DFT results

Mg3Ni6Si5 (Pmmn) by r²SCAN -> number of 3d electrons per nickel atom in filled states 9.0, band center ε_3d − E_F of occupied Ni states -2.51 eV, number of 3p electrons per silicon atom in filled states 3.4, band center ε_3p − E_F of occupied Si states -4.22 eV
MgNiFe₄O₈ (C2/m, No. 12) by r2SCAN+U -> number of 3d electrons per nickel atom in filled states 8.2, normalized first moment of the occupied Ni 3d projected density of states about the VBM -2.83 eV, number of 3d electrons per iron atom in filled states 5.7, normalized first moment of the occupied Fe 3d projected density of states about the VBM -6.01 eV, number of 2p electrons per oxygen atom in filled states 5.2, normalized first moment of the occupied O 2p projected density of states about the VBM -3.42 eV
NbCuGa (I4/mmm, No. 139) by r²SCAN -> number of 4d electrons per niobium atom in filled states 4.3, band center ε_4d − E_F of occupied Nb states -1.92 eV, number of 3d electrons per copper atom in filled states 9.7, band center ε_3d − E_F of occupied Cu states -3.25 eV, number of 4s electrons per gallium atom in filled states 1.1, band center ε_4s − E_F of occupied Ga states -7.03 eV
CaMn₃Ge₂ (P6₃/mmc, No. 194) by r²SCAN -> number of 3d electrons per manganese atom in filled states 5.6, band center ε_3d − E_F of occupied Mn states -3.32 eV, number of 4s electrons per germanium atom in filled states 1.6, band center ε_4s − E_F of occupied Ge states -8.86 eV, number of 4p electrons per germanium atom in filled states 3.8, band center ε_4p − E_F of occupied Ge states -2.81 eV
CuTiTaS₄ (Imma, No. 74) by r²SCAN -> number of 3d electrons per copper atom in filled states 9.7, band center ε_3d − E_F of occupied Cu states -2.90 eV, number of 3d electrons per titanium atom in filled states 2.7, band center ε_3d − E_F of occupied Ti states -3.01 eV, number of 5d electrons per tantalum atom in filled states 3.7, number of 3p electrons per sulfur atom in filled states 4.7
In₂TiCl₅ (Cm, No. 8) by r2SCAN+U+rVV10 -> number of 5s electrons per indium atom in filled states 1.9, normalized first moment of the occupied In 5s projected density of states about the VBM -2.51 eV, number of 5p electrons per indium atom in filled states 0.8, number of 3d electrons per titanium atom in filled states 2.4, normalized first moment of the occupied Ti 3d projected density of states about the VBM -2.64 eV, number of 3p electrons per chlorine atom in filled states 5.4
Cu₆AgGa (P-6m2, No. 187) by r²SCAN -> number of 3d electrons per copper atom in filled states 9.8, band center ε_3d − E_F of occupied Cu states -3.04 eV, number of 4d electrons per silver atom in filled states 9.8, band center ε_4d − E_F of occupied Ag states -5.45 eV, number of 4s electrons per gallium atom in filled states 1.4, band center ε_4s − E_F of occupied Ga states -7.01 eV
La₃Co₇Pt₂ (R-3m, No. 166) by r²SCAN -> number of 5d electrons per platinum atom in filled states 9.0, band center ε_5d − E_F of occupied Pt states -3.43 eV
HfAuSi (Pnma) by r²SCAN -> number of 5d electrons per hafnium atom in filled states 3.3, band center ε_5d − E_F of occupied Hf states -2.83 eV, number of 5d electrons per gold atom in filled states 9.5, band center ε_5d − E_F of occupied Au states -6.30 eV, number of 3p electrons per silicon atom in filled states 3.2, band center ε_3p − E_F of occupied Si states -4.30 eV
europium monosilicide (Cmcm, No. 63) by r²SCAN -> number of 5d electrons per europium atom in filled states 1.7, band center ε_5d − E_F of occupied Eu states -2.32 eV, number of 4f electrons per europium atom in filled states 6.8, band center ε_4f − E_F of occupied Eu states -0.34 eV, number of 3p electrons per silicon atom in filled states 2.8, band center ε_3p − E_F of occupied Si states -2.50 eV
AgPdTe (F-43m) by r²SCAN -> number of 5p electrons per tellurium atom in filled states 4.3, band center ε_5p − E_F of occupied Te states -3.70 eV
Li₄NiMn₃(PO₄)₄ (Pm, No. 6) by r2SCAN+U -> number of 3d electrons per nickel atom in filled states 8.2, normalized first moment of the occupied Ni 3d projected density of states about the VBM -3.49 eV, number of 3d electrons per manganese atom in filled states 5.2, normalized first moment of the occupied Mn 3d projected density of states about the VBM -2.11 eV, number of 3p electrons per phosphorus atom in filled states 1.1, normalized first moment of the occupied P 3p projected density of states about the VBM -6.46 eV
LiCd₄Ge₅O₁₄(OH) (P-1, No. 2) by r²SCAN -> number of 2p electrons per oxygen atom in filled states 5.1, normalized first moment of the occupied O 2p projected density of states about the VBM -2.44 eV, number of 1s electrons per hydrogen atom in filled states 0.3, normalized first moment of the occupied H 1s projected density of states about the VBM -6.48 eV
W₄Mo₄Cr (Fmmm, No. 69) by r²SCAN -> number of 5d electrons per tungsten atom in filled states 4.9, band center ε_5d − E_F of occupied W states -3.11 eV, number of 4d electrons per molybdenum atom in filled states 5.2, band center ε_4d − E_F of occupied Mo states -3.07 eV, number of 3d electrons per chromium atom in filled states 5.1, band center ε_3d − E_F of occupied Cr states -2.26 eV
Rb3Bi2Br3Cl6 (P321) by r2SCAN+rVV10 -> number of 4p electrons per rubidium atom in filled states 6.0, normalized first moment of the occupied Rb 4p projected density of states about the VBM -9.85 eV, number of 6s electrons per bismuth atom in filled states 2.0, normalized first moment of the occupied Bi 6s projected density of states about the VBM -9.30 eV, number of 6p electrons per bismuth atom in filled states 1.9, number of 4p electrons per bromine atom in filled states 5.5
NiAuO₂ (R-3m, No. 166) by r2SCAN+U -> number of 3d electrons per nickel atom in filled states 8.1, band center ε_3d − E_F of occupied Ni states -3.29 eV, number of 5d electrons per gold atom in filled states 9.3, band center ε_5d − E_F of occupied Au states -3.92 eV, number of 2p electrons per oxygen atom in filled states 5.0, band center ε_2p − E_F of occupied O states -4.13 eV
matlockite-type europium(II) fluoride bromide by r²SCAN -> number of 5d electrons per europium atom in filled states 0.8, normalized first moment of the occupied Eu 5d projected density of states about the VBM -6.35 eV, number of 4f electrons per europium atom in filled states 7.0, normalized first moment of the occupied Eu 4f projected density of states about the VBM -0.09 eV, number of 4p electrons per bromine atom in filled states 5.3, normalized first moment of the occupied Br 4p projected density of states about the VBM -5.05 eV
Freon 12 (Fdd2, No. 43) by r2SCAN+rVV10 -> number of 2p electrons per carbon atom in filled states 1.4, normalized first moment of the occupied C 2p projected density of states about the VBM -6.72 eV, number of 3p electrons per chlorine atom in filled states 5.0, normalized first moment of the occupied Cl 3p projected density of states about the VBM -1.31 eV, number of 2p electrons per fluorine atom in filled states 5.3, normalized first moment of the occupied F 2p projected density of states about the VBM -4.75 eV
V₈Mn₂Fe (C2/m, No. 12) by r²SCAN -> number of 3d electrons per vanadium atom in filled states 4.0, band center ε_3d − E_F of occupied V states -1.73 eV, number of 3d electrons per manganese atom in filled states 5.9, band center ε_3d − E_F of occupied Mn states -2.02 eV, number of 3d electrons per iron atom in filled states 6.8, band center ε_3d − E_F of occupied Fe states -2.41 eV
NiMn2Se3 (P21/m) by r2SCAN+rVV10 -> number of 3d electrons per nickel atom in filled states 8.8, band center ε_3d − E_F of occupied Ni states -2.24 eV, number of 3d electrons per manganese atom in filled states 5.4, band center ε_3d − E_F of occupied Mn states -3.43 eV, number of 4p electrons per selenium atom in filled states 4.8, band center ε_4p − E_F of occupied Se states -3.60 eV
GdAuZn2 (Cmcm) by r²SCAN -> number of 3d electrons per zinc atom in filled states 10, band center ε_3d − E_F of occupied Zn states -7.39 eV
In₂NpBr₄Cl₂ (C2/m, No. 12) by r2SCAN+U -> number of 4p electrons per bromine atom in filled states 5.3, normalized first moment of the occupied Br 4p projected density of states about the VBM -1.87 eV, number of 3p electrons per chlorine atom in filled states 5.3, normalized first moment of the occupied Cl 3p projected density of states about the VBM -2.29 eV
BaMoO4 (P21/m) by r²SCAN -> number of 5p electrons per barium atom in filled states 5.9, normalized first moment of the occupied Ba 5p projected density of states about the VBM -9.97 eV, number of 4d electrons per molybdenum atom in filled states 3.5, normalized first moment of the occupied Mo 4d projected density of states about the VBM -3.41 eV, number of 2p electrons per oxygen atom in filled states 4.9, normalized first moment of the occupied O 2p projected density of states about the VBM -1.72 eV
FeSb2O4 (P42/mbc) by r2SCAN+U -> number of 2p electrons per oxygen atom in filled states 5.1, normalized first moment of the occupied O 2p projected density of states about the VBM -4.48 eV